DFT results

Crystal  Space group  System  Theory  Volume [A^3/atom]
ordered HgSe$_{0.5}$Te$_{0.5}$  R3m  (10-10) in-plane biaxial strain of +2%  MACE-MPA-0+D3(BJ) (machine-learned potential)  33.1